## MnFeB (C2/m, monoclinic), (010) surface
DFT (r2SCAN) results
surface energy: 2.68 J/m²

## MnAl5 (R-3c, rhombohedral)
DFT (r2SCAN) results
volume: 14.9 Å³ per atom